Relaxed structures from a DFT study of Ti on Al's site at the threading screw (c-type) dislocation in AlN (P63mc)

They can include metastable forms and reference structures, such as a clean host or a free molecule. Learned potentials proposed many of the starting structures, and made any amorphous part.

The defect in the dipole's cell (Al335N336Ti, charge +1), relaxed in r2SCAN:
672
Lattice="17.0646 -18.8737 2.4891 20.2065 18.8737 -2.4891 0 0 9.9566" pbc="T T T"
N 26.642 11.684 -1.419
N 17.376 11.669 -1.336
N 15.835 14.325 -1.33
N 20.456 11.693 -1.21
N 23.55 11.696 -1.238
N 18.902 14.407 -1.113
N 22.001 14.405 -1.059
Al 14.23 9.876 -1.023
Al 26.67 9.886 -0.871
Al 15.801 7.214 -0.823
Al 17.352 9.877 -0.768
Al 15.796 12.533 -0.835
N 20.439 17.111 -0.814
Al 25.109 7.203 -0.735
Al 20.451 9.889 -0.654
Al 23.557 9.894 -0.689
Al 25.117 12.582 -0.679
Al 17.347 4.499 -0.551
Al 18.899 7.187 -0.643
Al 22.004 7.194 -0.613
Al 18.897 12.585 -0.632
Al 22.005 12.587 -0.58
Al 20.45 4.497 -0.454
Al 23.56 4.503 -0.497
Al 17.333 15.277 -0.538
Al 20.449 15.28 -0.404
Al 18.902 1.807 -0.221
Al 22.007 1.808 -0.201
N 4.912 4.508 -0.116
N 31.1 1.794 -0.048
Al 23.522 -0.883 0.143
Al 1.795 0.886 0.073
Al 4.894 0.884 0.08
Al 35.947 0.883 0.111
N 7.979 4.613 0.092
Al 14.122 -0.924 0.201
Al 7.937 0.927 0.244
Al 32.744 0.907 0.216
N 9.333 2.072 0.168
N 32.808 4.499 0.188
Al 26.556 -0.919 0.372
N 9.598 7.204 0.402
Al 15.77 -3.58 0.497
Al 6.452 3.595 0.474
N 11.155 9.889 0.547
N 11.067 -4.5 0.598
Al 25.076 -3.6 0.553
N 11.159 4.499 0.586
N 29.766 -4.516 0.686
Al 29.67 -1.452 0.676
Al 11.063 1.496 0.67
N 29.683 4.496 0.686
Al 12.668 -3.528 0.824
Al 7.978 6.345 0.805
N 12.709 7.198 0.76
Al 26.601 -6.351 0.906
Al 31.292 3.521 0.873
Al 9.446 3.768 0.878
N 28.185 7.194 0.889
N 14.258 9.891 0.878
Al 28.077 -3.766 1.001
N 31.454 -1.953 1.027
N 12.874 1.956 1.038
N 26.632 9.879 1.029
N 7.976 -4.485 1.052
N 14.283 4.548 1.098
N 15.817 7.204 1.078
N 17.362 9.892 1.131
N 15.809 12.587 1.061
Al 11.132 -6.282 1.177
N 9.56 -1.736 1.216
N 26.605 4.51 1.158
Al 11.117 6.297 1.166
N 25.075 7.198 1.161
N 20.448 9.895 1.247
N 23.538 9.9 1.212
N 25.089 12.597 1.224
Al 9.574 -8.986 1.319
Al 29.737 -6.318 1.275
N 4.898 -4.474 1.34
N 17.347 4.469 1.349
Al 29.78 6.288 1.283
N 18.902 7.178 1.257
N 21.992 7.186 1.289
Al 12.672 8.988 1.319
N 18.903 12.607 1.268
N 21.995 12.604 1.32
N 28.097 1.816 1.401
N 20.443 4.471 1.447
N 23.537 4.48 1.404
N 17.352 15.317 1.358
Al 8.016 -6.297 1.549
Al 9.564 -3.617 1.507
N 6.425 -1.774 1.52
Al 28.222 8.99 1.471
Al 14.225 11.675 1.472
N 20.448 15.306 1.494
Al 31.32 -3.669 1.588
N 34.376 -1.738 1.601
N 15.772 1.744 1.583
N 25.057 1.779 1.614
Al 12.704 3.675 1.558
Al 14.236 6.337 1.576
Al 15.788 8.997 1.621
N 3.343 -1.768 1.657
N 18.883 1.765 1.681
N 21.985 1.77 1.701
Al 28.186 3.697 1.669
Al 26.651 6.326 1.659
Al 25.1 8.995 1.724
Al 17.345 11.677 1.742
Al 26.651 11.657 1.664
Al 15.791 14.361 1.72
Al 17.335 6.291 1.816
Al 18.895 8.984 1.8
Al 21.998 8.992 1.838
Al 23.552 11.689 1.84
Al 6.466 -3.607 1.91
Al 15.772 3.601 1.918
Al 20.443 6.291 1.921
Al 23.548 6.302 1.876
Al 20.446 11.687 1.866
N 17.308 -0.933 1.998
N 20.431 -0.925 1.998
N 23.536 -0.928 2.048
N 1.792 0.927 1.973
N 4.897 0.931 1.985
N 35.942 0.935 2.004
Al 25.094 3.622 1.998
Al 18.888 14.383 1.964
Al 22 14.381 2.018
Al 3.354 -3.598 2.066
N 14.099 -0.979 2.121
N 7.943 0.94 2.108
N 32.731 0.994 2.136
Al 18.882 3.598 2.084
Al 21.99 3.602 2.109
Al 7.881 -0.886 2.217
N 26.576 -0.919 2.23
Al 32.754 -0.932 2.204
Al 10.671 -0.72 2.199
Al 29.353 0.794 2.188
Al 14.137 0.943 2.19
N 18.863 -14.374 2.319
N 18.877 -3.611 2.268
N 21.992 -3.611 2.295
Al 4.889 -0.91 2.326
Al 35.946 -0.905 2.349
Al 17.316 0.907 2.343
Al 26.511 0.911 2.347
Al 20.442 17.071 2.259
N 15.736 -14.373 2.407
N 20.433 -6.294 2.446
N 15.756 -3.619 2.392
Al 1.793 -0.907 2.36
N 29.562 -0.923 2.408
Al 20.428 0.909 2.385
Al 23.518 0.913 2.392
N 10.973 0.996 2.431
N 6.47 3.621 2.38
N 17.312 -11.687 2.505
N 20.425 -11.678 2.479
N 18.874 -8.988 2.518
N 17.321 -6.299 2.494
N 23.549 -6.299 2.549
N 25.104 -3.614 2.458
N 23.523 -11.646 2.603
N 15.765 -9.002 2.628
N 21.982 -8.977 2.555
N 14.194 -11.679 2.682
N 25.102 -8.993 2.74
N 14.209 -6.339 2.69
N 12.639 -3.682 2.729
Al 15.744 -1.77 2.732
Al 18.871 -1.783 2.675
Al 21.978 -1.783 2.703
Al 3.351 1.783 2.662
Al 34.402 1.779 2.749
N 9.552 3.695 2.737
N 8.023 6.325 2.705
Al 20.418 -15.294 2.844
N 26.653 -6.312 2.806
Al 25.061 -1.785 2.846
Al 6.432 1.785 2.767
N 31.29 3.711 2.765
Al 17.313 -15.292 2.858
N 12.64 -8.991 2.882
Al 20.429 -4.479 2.924
N 28.188 -3.65 2.87
Al 14.203 -15.292 3.02
Al 18.875 -12.596 3.024
N 11.07 -11.679 2.991
Al 17.329 -4.48 2.971
Al 23.53 -4.485 3.019
Al 9.491 1.848 3.04
Al 4.906 4.485 2.96
Al 15.772 -12.593 3.123
Al 21.969 -12.588 3.075
Al 17.333 -9.897 3.14
Al 20.426 -9.888 3.106
Al 18.882 -7.185 3.073
Al 21.976 -7.179 3.105
N 11.084 -6.301 3.078
Al 28.174 -1.798 3.143
N 11.158 6.274 3.067
Al 23.514 -9.872 3.225
N 9.533 -8.988 3.217
Al 15.791 -7.204 3.192
N 29.779 -6.282 3.174
Al 14.243 -4.538 3.176
Al 7.975 4.52 3.223
Al 32.898 4.552 3.233
N 29.737 6.308 3.184
N 12.709 8.968 3.219
Al 14.229 -9.889 3.319
Al 25.071 -7.198 3.289
Al 26.603 -4.512 3.314
Al 12.728 -1.958 3.315
Al 31.424 1.988 3.322
Al 12.666 -12.585 3.366
N 7.955 -6.329 3.45
N 9.422 -3.724 3.377
N 28.191 8.994 3.371
N 14.266 11.665 3.37
Al 26.632 -9.883 3.478
Al 12.679 -7.199 3.475
N 31.321 -3.538 3.501
N 12.672 3.52 3.456
N 28.079 3.754 3.522
N 14.251 6.268 3.47
Al 9.564 7.186 3.472
N 15.811 8.97 3.519
Al 11.122 -9.892 3.62
Al 28.186 -7.195 3.592
N 26.605 6.342 3.558
N 25.079 9.001 3.624
Al 11.121 9.877 3.627
N 17.375 11.667 3.637
N 26.633 11.673 3.565
N 15.851 14.35 3.606
Al 11.101 -4.51 3.663
Al 11.074 4.491 3.684
N 17.352 6.264 3.715
N 18.91 8.97 3.699
N 21.997 8.985 3.739
N 23.546 11.702 3.741
Al 9.567 -7.204 3.835
Al 29.72 -4.503 3.764
N 6.426 -3.575 3.819
N 10.964 -1.376 3.796
N 29.648 1.425 3.793
N 15.791 3.559 3.809
Al 29.772 4.53 3.768
N 20.448 6.27 3.82
N 23.536 6.281 3.778
Al 12.662 7.182 3.85
N 20.455 11.692 3.768
N 25.078 3.584 3.905
N 18.908 14.4 3.866
N 22.005 14.407 3.92
N 3.336 -3.571 3.966
N 18.891 3.57 3.982
N 21.989 3.572 4.008
Al 28.219 7.212 3.959
Al 14.227 9.87 3.958
N 7.902 -0.869 4.064
N 32.797 -0.846 4.134
N 14.13 0.863 4.104
Al 26.661 9.883 4.112
Al 15.801 12.545 4.129
Al 7.965 -4.592 4.167
Al 9.286 -2.054 4.201
N 4.877 -0.876 4.226
N 35.953 -0.869 4.244
N 17.317 0.875 4.236
N 26.576 0.894 4.199
Al 14.199 4.481 4.152
Al 15.777 7.183 4.155
Al 25.087 7.229 4.248
Al 17.344 9.87 4.208
N 20.458 17.109 4.161
N 1.79 -0.877 4.26
N 20.437 0.879 4.284
N 23.535 0.881 4.293
Al 12.462 1.761 4.261
Al 27.975 2.064 4.306
Al 26.605 4.611 4.274
Al 18.887 7.183 4.333
Al 20.445 9.888 4.324
Al 23.549 9.903 4.291
Al 18.897 12.579 4.347
Al 25.115 12.586 4.3
Al 4.898 -4.5 4.418
Al 31.27 -1.856 4.36
Al 17.316 4.489 4.424
Al 21.992 7.197 4.367
Al 22.003 12.59 4.399
Al 17.346 15.27 4.445
Al 20.434 4.496 4.524
Al 23.537 4.509 4.482
N 15.813 -1.824 4.628
N 18.905 -1.81 4.575
N 22.026 -1.807 4.605
Al 34.376 -1.798 4.641
N 3.382 1.811 4.562
Al 15.711 1.799 4.603
N 34.483 1.841 4.639
Al 20.454 15.279 4.573
N 20.423 -15.261 4.744
Al 3.343 -1.806 4.741
Al 6.429 -1.807 4.657
N 6.518 1.808 4.668
Al 25.071 1.825 4.744
N 17.309 -15.257 4.757
N 20.452 -4.495 4.825
N 25.176 -1.804 4.751
Al 18.866 1.805 4.751
Al 21.981 1.81 4.784
N 14.19 -15.245 4.913
N 18.877 -12.576 4.924
N 17.339 -4.505 4.87
N 23.576 -4.496 4.923
N 9.701 1.853 4.898
N 4.939 4.498 4.862
N 15.761 -12.569 5.022
N 21.986 -12.57 4.976
N 17.331 -9.893 5.039
N 20.438 -9.882 5.007
N 18.889 -7.192 4.973
N 22 -7.185 5.006
N 23.544 -9.875 5.124
N 15.792 -7.224 5.091
N 14.27 -4.613 5.072
N 12.915 -2.073 5.148
N 28.424 -1.783 5.069
Al 17.354 -0.884 5.071
Al 20.452 -0.884 5.075
Al 23.57 -0.878 5.13
Al 1.826 0.887 5.052
Al 4.936 0.881 5.069
Al 36.015 0.89 5.081
N 31.644 2.143 5.133
N 8.058 4.512 5.113
N 32.926 4.644 5.131
Al 17.311 -17.088 5.159
N 14.212 -9.871 5.217
N 25.112 -7.201 5.186
N 26.688 -4.511 5.203
Al 14.31 -0.928 5.226
Al 8.129 0.921 5.173
N 12.653 -12.525 5.255
Al 18.894 -3.578 5.347
Al 26.754 -0.891 5.257
Al 32.999 0.962 5.262
Al 18.874 -14.393 5.397
N 26.667 -9.892 5.376
N 12.65 -7.201 5.377
Al 21.998 -3.579 5.372
N 9.611 7.188 5.37
Al 15.774 -14.389 5.485
N 11.091 -9.882 5.52
N 28.232 -7.208 5.49
Al 20.437 -6.277 5.525
Al 15.796 -3.595 5.458
Al 25.101 -3.582 5.549
Al 6.478 3.577 5.469
N 11.156 9.872 5.526
Al 17.334 -11.694 5.583
Al 20.427 -11.687 5.557
Al 18.885 -8.985 5.595
Al 21.978 -8.977 5.636
Al 17.344 -6.285 5.568
Al 23.539 -6.281 5.63
N 11.089 -4.499 5.563
Al 11.184 -1.5 5.648
Al 29.97 1.507 5.581
N 11.181 4.495 5.577
Al 23.513 -11.673 5.69
Al 15.799 -8.999 5.708
N 9.537 -7.196 5.736
N 29.81 -4.522 5.658
N 29.759 4.514 5.662
N 12.707 7.182 5.746
Al 14.239 -11.666 5.755
Al 25.08 -8.993 5.818
Al 14.27 -6.346 5.783
Al 9.58 3.523 5.801
Al 8.017 6.288 5.776
Al 26.638 -6.305 5.876
Al 12.801 -3.769 5.858
Al 28.206 -3.576 5.887
Al 31.477 3.793 5.923
N 28.191 7.207 5.861
N 14.261 9.871 5.856
Al 12.681 -8.989 5.96
N 9.373 -1.958 6.013
N 14.271 4.479 6.034
N 26.644 9.901 6.011
N 15.84 12.537 6.028
Al 11.13 -11.669 6.076
Al 11.13 -6.297 6.142
N 7.964 -4.548 6.072
N 28.171 1.917 6.141
N 15.813 7.18 6.051
N 25.084 7.207 6.148
N 17.369 9.87 6.106
N 12.688 1.732 6.2
N 26.632 4.537 6.175
Al 11.114 6.275 6.157
N 18.906 7.172 6.234
N 20.454 9.891 6.225
N 23.543 9.905 6.191
N 18.912 12.597 6.249
N 25.101 12.609 6.2
Al 9.575 -8.985 6.295
Al 29.736 -6.311 6.262
N 4.897 -4.467 6.318
N 31.382 -1.847 6.261
N 17.35 4.471 6.327
Al 29.787 6.313 6.253
N 21.998 7.183 6.268
Al 12.674 8.974 6.298
N 22.003 12.606 6.299
N 20.453 4.469 6.425
N 23.554 4.471 6.383
Al 28.229 9.002 6.448
Al 14.238 11.655 6.44
N 17.365 15.3 6.352
Al 9.542 -3.677 6.534
N 34.431 -1.765 6.541
N 15.823 1.771 6.507
Al 12.683 3.612 6.489
Al 14.231 6.291 6.53
N 20.461 15.306 6.472
Al 8.01 -6.336 6.551
Al 31.329 -3.709 6.569
N 3.361 -1.764 6.643
N 6.474 -1.745 6.553
N 25.152 1.752 6.641
Al 28.223 3.67 6.615
Al 15.789 8.978 6.594
Al 26.675 11.691 6.642
N 18.906 1.768 6.652
N 22.018 1.767 6.684
Al 26.665 6.343 6.652
Al 25.11 9.008 6.705
Al 17.362 11.649 6.721
Al 15.837 14.282 6.726
Ti 29.762 -0.979 6.826
Al 17.338 6.289 6.794
Al 18.902 8.975 6.779
Al 22.005 8.992 6.816
Al 20.456 11.684 6.846
Al 23.563 11.695 6.818
Al 6.472 -3.601 6.889
Al 15.78 3.605 6.895
Al 20.449 6.289 6.899
Al 23.558 6.299 6.854
Al 18.905 14.376 6.942
Al 3.36 -3.595 7.049
N 17.355 -0.931 6.976
N 20.463 -0.924 6.975
N 23.591 -0.926 7.024
N 1.825 0.928 6.953
N 4.944 0.933 6.964
N 36.003 0.936 6.984
Al 25.123 3.614 6.978
Al 22.013 14.383 6.996
N 17.341 -17.055 7.056
N 14.306 -0.943 7.092
N 30.267 0.666 7.127
N 8.151 0.977 7.093
N 32.994 0.956 7.111
Al 18.892 3.599 7.059
Al 22.004 3.601 7.09
N 18.893 -3.61 7.247
N 26.818 -0.967 7.183
Al 8.107 -0.944 7.162
Al 32.933 -0.873 7.211
Al 11.577 0.713 7.18
Al 14.367 0.883 7.201
Al 20.461 17.072 7.24
N 18.885 -14.372 7.297
N 22.008 -3.61 7.272
Al 1.811 -0.906 7.34
Al 4.927 -0.907 7.309
Al 35.977 -0.904 7.327
Al 17.357 0.909 7.317
Al 26.781 0.964 7.262
N 15.776 -14.356 7.384
N 20.442 -6.295 7.425
N 15.78 -3.621 7.364
N 25.124 -3.613 7.444
N 11.274 -1.003 7.411
Al 20.454 0.91 7.362
Al 23.574 0.914 7.369
N 6.493 3.618 7.364
N 17.329 -11.678 7.483
N 20.439 -11.682 7.458
N 18.883 -8.988 7.496
N 21.992 -8.986 7.535
N 17.332 -6.299 7.469
N 23.555 -6.299 7.53
N 23.547 -11.68 7.586
N 15.779 -8.986 7.607
Al 3.379 1.784 7.638
N 14.229 -11.631 7.655
N 25.104 -9.008 7.715
N 14.226 -6.323 7.683
N 12.697 -3.697 7.717
Al 18.901 -1.782 7.657
Al 22.007 -1.782 7.678
Al 6.505 1.768 7.702
N 9.609 3.678 7.706
N 8.036 6.334 7.668
Al 17.338 -15.289 7.838
Al 20.438 -15.295 7.822
N 26.654 -6.353 7.767
N 28.21 -3.718 7.786
Al 15.816 -1.786 7.753
Al 25.128 -1.767 7.781
Al 34.482 1.794 7.776
N 31.324 3.634 7.783
N 12.647 -8.976 7.86
Al 17.344 -4.483 7.946
Al 20.441 -4.479 7.902
Al 4.918 4.478 7.942
Al 14.246 -15.264 7.98
Al 18.886 -12.594 8.003
N 11.091 -11.654 7.98
N 11.088 -6.275 8.043
Al 23.538 -4.482 8.001
Al 12.757 -1.852 8.023
Al 31.417 1.773 8.03
Al 15.788 -12.578 8.097
Al 21.981 -12.598 8.056
Al 17.341 -9.892 8.119
Al 20.433 -9.891 8.085
Al 18.889 -7.185 8.051
Al 21.982 -7.184 8.084
N 11.162 6.295 8.058
Al 23.524 -9.895 8.201
N 9.538 -8.966 8.196
Al 15.803 -7.195 8.18
N 29.776 -6.319 8.163
Al 26.608 -4.567 8.249
Al 14.273 -4.521 8.204
Al 8.004 4.533 8.152
N 29.736 6.264 8.155
N 12.711 8.978 8.197
Al 14.244 -9.862 8.301
Al 25.07 -7.217 8.261
Al 9.52 1.954 8.292
Al 32.909 4.502 8.257
N 28.196 8.978 8.348
N 14.265 11.666 8.341
Al 12.719 -12.509 8.357
Al 12.684 -7.185 8.448
N 7.995 -6.269 8.446
N 31.416 -3.745 8.434
N 9.574 -3.523 8.432
Al 28.042 -2.026 8.414
N 12.825 3.719 8.358
N 14.292 6.323 8.431
Al 26.632 -9.901 8.453
N 28.189 3.52 8.527
N 26.644 6.284 8.547
Al 9.565 7.189 8.456
N 15.822 8.989 8.494
Al 11.127 -9.87 8.602
Al 28.182 -7.216 8.575
Al 11.146 4.505 8.644
N 25.093 8.986 8.602
Al 11.12 9.872 8.605
Al 11.173 -4.493 8.661
Al 29.752 -4.541 8.742
N 29.811 -1.366 8.678
N 17.365 6.274 8.697
N 18.916 8.972 8.679
N 22.003 8.982 8.717
Al 9.584 -7.182 8.826
N 6.456 -3.56 8.78
N 11.285 1.37 8.776
N 15.822 3.573 8.805
Al 29.81 4.483 8.75
N 20.458 6.27 8.799
N 23.549 6.273 8.752
Al 12.679 7.197 8.816
N 3.354 -3.569 8.947
N 25.1 3.568 8.871
Al 28.234 7.194 8.949
N 14.348 0.865 9.048
N 18.912 3.57 8.958
N 22.006 3.571 8.988
Al 8.045 -4.483 9.126
N 8.115 -0.864 9.077
N 32.928 -0.86 9.063
Al 31.523 -2.026 9.15
Al 9.779 -1.764 9.234
N 1.808 -0.877 9.239
N 4.93 -0.874 9.202
N 35.976 -0.874 9.228
N 17.372 0.875 9.216
N 26.724 0.865 9.183
Al 12.962 2.05 9.183
Al 26.665 4.522 9.229
Al 14.281 4.588 9.151
N 20.46 0.878 9.261
N 23.567 0.874 9.262
Al 4.928 -4.488 9.394
N 3.347 1.812 9.537
Al 28.188 1.915 9.519
Al 6.532 -1.799 9.573
N 18.875 -1.809 9.557
N 21.991 -1.811 9.577
N 6.437 1.825 9.598
Al 15.817 1.805 9.644
N 17.324 -15.256 9.739
N 20.438 -15.26 9.722
Al 3.376 -1.802 9.712
N 15.736 -1.81 9.655
N 25.084 -1.818 9.677
Al 34.416 -1.799 9.653
Al 25.129 1.813 9.668
N 34.349 1.81 9.679
N 17.312 -4.498 9.849
N 20.435 -4.496 9.803
N 14.214 -15.246 9.887
N 18.878 -12.573 9.903
N 23.548 -4.506 9.9
N 12.554 -1.858 9.881
N 15.763 -12.565 9.998
N 21.989 -12.576 9.956
N 17.322 -9.884 10.019
N 20.433 -9.882 9.986
N 18.877 -7.189 9.953
N 21.988 -7.189 9.983
Al 17.343 -17.087 10.142
N 23.537 -9.883 10.099
N 15.765 -7.197 10.077
N 26.615 -4.61 10.149
N 14.191 -4.516 10.095
Al 17.315 -0.882 10.059
Al 20.429 -0.885 10.053
N 14.204 -9.875 10.2
N 25.087 -7.23 10.161
N 27.955 -2.072 10.222
N 12.655 -12.562 10.256
N 12.635 -7.196 10.347
Al 18.876 -3.578 10.325
Al 18.883 -14.391 10.375
N 26.663 -9.894 10.355
Al 21.979 -3.581 10.351
Al 15.783 -14.382 10.46
Al 20.428 -11.689 10.535
N 11.088 -9.891 10.5
N 28.218 -7.215 10.477
Al 20.428 -6.277 10.502
Al 17.333 -11.688 10.561
Al 18.88 -8.983 10.574
Al 21.973 -8.98 10.612
Al 17.33 -6.278 10.551
Al 23.526 -6.29 10.605
Al 14.237 -11.675 10.742
Al 23.517 -11.678 10.66
Al 15.786 -8.986 10.688
N 9.54 -7.192 10.723
Al 25.07 -9.007 10.796
Al 14.228 -6.294 10.755
Al 12.675 -8.984 10.939
Al 11.124 -11.685 11.051
N 17.293 -17.062 12.043
